At the DFT-PBEsol level, NbPt2 (Immm) (under biaxial strain of +0.8% in the (001) plane) (remark: without LO-TO splitting) shows an ω_max(Γ) of 191 cm-1.

At the DFT-HSE06 level, Ba5In (P4/mmm) (under biaxial strain of -1.2% in the (100) plane) (remark: without LO-TO splitting) shows an ω_max(Γ) of 82 cm-1.